Task: estimate the HSE06 result for BaMgAg2V2O8 in No. 147 (+2.25% uniaxial strain along [1-100]).
Answer: calculated band gap 4.30 eV

Q: What does N12 give for PbCdSnS3 in No. 156?
A: The calculated band gap is 0.61 eV.